Within HSE06@PBE, Cs2In2Br3Cl3 (Fmm2) is found to have a calculated band gap of 1.39 eV.
Within PBEsol, GeO8Si2Sn (P1) is found to have a volume of 15.4 Å³ per atom.
Al6Co7Ti4 (Im-3m) was studied in AM05 (remark: doubtful: it includes the strain energy of another functional's geometry), where its formation energy equals -0.36 eV per atom.
Within LDA, AsBrSn2 (Amm2) (at 0.5 GPa) (remark: doubtful) is found to have a density of states within about 0.2 eV of the Fermi level of 0.200 states/eV per atom.
Mg2Sn2STe3 (Pmmm) was studied in PBEsol, where its density of states within about 0.2 eV of the Fermi level equals 0.102 states/eV per atom.
MoW (Cmmm) was studied in SevenNet-l3i5 (machine-learned potential), where its volume equals 16.1 Å³ per atom.
Co4HfSc (F-43m) was studied in PBE, where its density of states within about 0.2 eV of the Fermi level equals 1.105 states/eV per atom.
Within PBE, Ca2BiTaO6 (P21/c) is found to have an electron effective mass of 0.57 electron masses.